HSE06-D3(BJ)//r²SCAN+rVV10 with a CCSD(T) cluster correction run on Si(110), with one H on each top Si atom, etch step (*Si)(*SiH)2SiH + HF(g) + HF(g) → (*Si)(*SiH)2SiF + HF(g) + H2(g) (HF replacing H, with a second HF as the proton's relay), 1.25 nm² cell (remark: not checked against measurements) finished: co-adsorption energy of the two reactant molecules (negative if bound) = -0.39 eV, ΔE_rxn with reactants and products at infinite separation = -0.91 eV, reaction energy ΔEr (free reactants to adsorbed products, desorption excluded) = -1.21 eV, ΔE_des for removal of both gas-phase products = 0.30 eV
HSE06-D3(BJ)//r²SCAN+rVV10 run on α-quartz SiO2(0001) with 9.7 geminal OH groups per nm², etch step (*O)2SiF(OH) + HF(g) + H2O(g) → (*O)SiF2(OH) + *OH + H2O(g) (HF breaking the Si-O back bond, with H2O as the proton's relay), 1.44 nm² cell (remark: not checked against measurements) finished: co-adsorption energy of both molecules before reaction (negative if bound) = -0.95 eV, ΔE (separated reactants → separated products) = 0.44 eV, best-site net reaction energy including product desorption, relative to the separated reactants = -0.22 eV, energy of the adsorbed products relative to the separated reactants, before desorption = -0.15 eV
rev-vdW-DF2//r²SCAN+rVV10 run on (0001)-oriented β-Si3N4 covered by NH2 and NH species at respective areal densities of 6.0 and 6.0 per nm², etch step (*N)2(*NH)SiH + HF(g) + H2O(g) → (*N)2SiHF···*NH2 + H2O(g) (HF adding across the Si-N back bond (to *NH), with H2O as the proton's relay), 1.50 nm² cell (remark: not checked against measurements) finished: co-adsorption energy of the two reactant molecules (negative if bound) = -1.07 eV, ΔE_rxn with reactants and products at infinite separation = -0.03 eV, reaction energy ΔEr (free reactants to adsorbed products, desorption excluded) = -0.64 eV, desorption energy of the gas-phase product = 0.60 eV